crystal	system	theory	remark	IR intensity per cell with the field normal to the surface [km/mol]
a-SiO₂ terminated by OH at an areal density of 4.1 nm⁻²	band of the wag of CH2 bonded to C and Si (one mode per cell) at the reacting site after the step O-H* + O-Si(nPr)Cl2* → (O)2Si(nPr)Cl* + HCl (earlier: Si(nPr)Cl3 binds at O-H and loses Cl as HCl), in-plane cell area of 1.5 nm²	PBEsol	not checked against measurements; one small patch, and a learned potential made the glass; the product may have lower forms	11